Simulation summary

formula & space group & case & functional & remark & result \\
\hline
tetragonal intermetallic Ti5RhCo4 (101) surface & P4/mmm & slab thickness = 11.5 Å & DFT-PBEsol & - & surface energy 2.64 J/m² \\
rhombohedral sodium metathioborate & R-3c & - & r²SCAN0 & - & theoretical widest gap near the Fermi level 4.575 eV; theoretical gap between filled and empty levels 4.575 eV \\
rhombohedral intermetallic MgCu5 & R32 & - & DFT-r2SCAN & - & density of states within about 0.4 eV of the Fermi level 0.296 states/eV per atom \\
monoclinic HgZn2Te3 (mercury zinc telluride) & Pm & aluminum-for-zinc substitution (site 4 of 4), 1 in every 8 substituted & DFT-HSE06 & doubtful & substitution energy 1.25 eV \\
tetragonal intermetallic Y3Co2Ni & P4/mmm & - & DFT-HSE06 & - & theoretical band gap 0.00 eV \\
orthorhombic BaNiSi (barium nickel silicide) & Cmce & - & DFT-r2SCAN & - & density of states within about 0.4 eV of the Fermi level 0.644 states/eV per atom \\
trigonal HgSnS (mercury tin sulfide) & P3m1 & - & OFR2 & doubtful: the gap is so narrow that the bands may be inverted & mean electron effective mass 0.25 electron masses \\
monoclinic Hg2Zn2STe3 & Cm & neutral zinc vacancy defect (next to 4 Te), vs. pure elements, 32 atoms/cell & DFT-HSE06 & doubtful: it includes the strain energy of another functional's geometry & formation energy 2.96 eV \\
rhombohedral Ti2Se3 (titanium selenide) & R-3 & - & DFT-HSE06 & - & density of states within about 0.4 eV of the Fermi level 0.416 states/eV per atom \\
V2MoTe6 & C2/m & - & DFT (LDA) & - & density of states within about 0.2 eV of the Fermi level 0.441 states/eV per atom \\
tetragonal intermetallic AgGa6Sn & P4/mmm & - & DFT-HSE06 & - & density of states within about 0.4 eV of the Fermi level 0.320 states/eV per atom \\
trigonal intermetallic Ni2Cu7 (10-10) surface & P-31m & slab thickness = 11.2 Å & DFT-r2SCAN & - & surface energy 2.12 J/m² \\
cubic ordered LaIn0.5Ga0.5 (110) surface & Fm-3m & slab thickness = 16.2 Å & DFT-r2SCAN & - & density of states within about 0.2 eV of the Fermi level 0.651 states/eV per atom \\
tetragonal intermetallic Y5RuAg4 (110) surface & P4/mmm & slab thickness = 9.9 Å & DFT-PBEsol & - & surface energy 1.15 J/m² \\
hexagonal intermetallic GdOs2 & P6_3/mmc & neutral osmium vacancy defect (site 2 of 2), Gd-rich case, periodic cell with 36 atoms & PET-OMat-S (machine-learned potential) & - & formation energy 1.18 eV \\
trigonal In2GaSb3 (indium gallium antimonide) & P3m1 & selenium-for-antimony substitution (site 4 of 6), 1 in every 18 substituted & DFT-r2SCAN & - & lattice constant a 4.518 Å; lattice constant c 22.40 Å; mean distance from the doped site to its 4 nearest neighbours 2.739 Å; change in volume per atom -0.374 % \\
Nb4AlC3 MAX phase & - & - & TASK & - & density of states within about 0.4 eV of the Fermi level 0.290 states/eV per atom \\
rhombohedral intermetallic Mg4RhAu2Ag & R-3m & - & DFT-r2SCAN & - & formation energy -0.49 eV per atom \\
RbIn4I5 & - & (100) film, about 11 Å thick ({310} on the underlying cubic axes), with Au for the outermost In & DFT-r2SCAN & - & electron affinity 3.15 eV \\
CaCuO2 & Cmcm & Se substituting for O (3-fold site), 1 in 16 & r²SCAN+D3(BJ) & - & density of states within about 0.4 eV of the Fermi level 0.204 states/eV per atom \\
VSb3Se8 & R-3m & sheet, 1 layer & rVV10 & - & work function 5.69 eV \\
α-cristobalite germania (101) surface & - & slab thickness = 4.1 Å & DFT (LDA) & - & surface energy 0.47 J/m² \\
tetragonal intermetallic Rh2CoSn (100) surface & I4/mmm & slab thickness = 4.0 Å & PET-OMat-S (machine-learned potential) & - & surface energy 1.56 J/m² \\
orthorhombic Cd3SSeTe (100) surface & Imm2 & slab thickness = 4.4 Å & WC & doubtful: it includes the strain energy of another functional's geometry & surface energy 0.27 J/m² \\